| formula | space group | theory | remark | onset of direct absorption at 1 per μm [eV] | calculated onset above band gap [eV] | onset of direct absorption at 10 per μm [eV] | direct absorption at 589 nm [per μm] | efficiency of an ideal solar cell 0.5 μm thick by direct absorption [%] |
|---|---|---|---|---|---|---|---|---|
| Sr₃HfTi₂O₉ | #164 | r²SCAN shifted to the HSE06 gap | - | 4.15 | 0.36 | 4.45 | 0.00 | 0.0 |
| RhP3O9 | Cc | r²SCAN shifted to the HSE06 gap | - | 4.17 | 0.07 | 4.37 | 0.00 | 0.0 |
| (C₆H₈N₂)(C₆I₂F₄) | #2 | r²SCAN+rVV10 shifted to the HSE06 gap | - | 4.04 | 0.14 | 4.59 | 0.00 | 0.0 |
| CsLuSe2 | P63/mmc | r²SCAN+rVV10 shifted to the HSE06 gap | - | 3.49 | 0.85 | 3.60 | 0.00 | 1.0 |
| CsPr(CO₃)₂ | #2 | r²SCAN shifted to the HSE06 gap | 4f levels left out | 6.69 | 0.22 | 7.57 | 0.00 | 0.0 |
| CaMgCdF₆ | #102 | r²SCAN shifted to the HSE06 gap | - | 7.68 | 0.55 | 8.16 | 0.00 | 0.0 |
| AgInMoO5 | C2/c | r²SCAN shifted to the HSE06 gap | - | 3.44 | 0.39 | 3.90 | 0.00 | 1.7 |
| Mn₄SnH₂Si₄B₂O₁₈ | #2 | r²SCAN+U shifted to the HSE06 gap | - | 5.31 | 0.78 | 7.07 | 0.00 | 0.0 |
| ZrNF | R-3m | r²SCAN shifted to the HSE06 gap | - | 3.55 | 0.36 | 4.50 | 0.00 | 1.7 |
| K3Ac2BiSe6 | C2/m | r²SCAN shifted to the HSE06 gap + SOC | - | 2.79 | 0.02 | 2.79 | 0.00 | 7.2 |
| ordered Cs₀.₅K₀.₅I | #166 | r²SCAN+rVV10 shifted to the HSE06 gap | - | 4.96 | 0.03 | 5.56 | 0.00 | 0.0 |
| RbCeGeS₄ | #11 | r²SCAN+rVV10 shifted to the HSE06 gap | - | 3.38 | 0.18 | 5.42 | 0.00 | 0.6 |